DFT results

| formula | symmetry | method | elastic constant C13 [GPa] | elastic constant C33 [GPa] | elastic constant C44 [GPa] |
|---|---|---|---|---|---|
| LaSi₂TaO₈ | I-4m2, #119 | GGA-PBEsol | 128.6 | 452.2 | 60.77 |